DFT results

crystal & space group & theory & result \\
\hline
orthorhombic Y2Zn3In3 & #47 & r2SCAN & rigidity modulus 44.0 GPa; tensile modulus 109 GPa; Poisson's ratio (μ) 0.23; calculated density 6.93 g/cm³; bulk modulus (K) 68.0 GPa; universal anisotropy factor A_U 0.21 \\
cubic Ra2YbBiO6 & #225 & r2SCAN & average QTAIM atomic volume of Ra 25.9 Å³; average QTAIM atomic volume of Yb 11.8 Å³; average QTAIM atomic volume of Bi 12.2 Å³; average QTAIM atomic volume of O 14.2 Å³ \\
monoclinic Pd6AgBi2 & #12 & r2SCAN & unscreened plasma frequency 4.23 eV; r.m.s. Fermi speed 5.50 ×10⁵ m/s; electrical resistivity times electron MFP 16.2 ×10⁻¹⁶ Ω m²; ħω_p,min 3.62 eV; Drude plasma energy (maximum over directions) 4.79 eV; resistivity–mean free path product along the best axis 13.0 ×10⁻¹⁶ Ω m² \\
hexagonal Nd3CuGeSe7 & #173 & r2SCAN+rVV10 & C11 109 GPa; C12 36.9 GPa; C13 45.1 GPa; C33 88.9 GPa; C44 32.7 GPa \\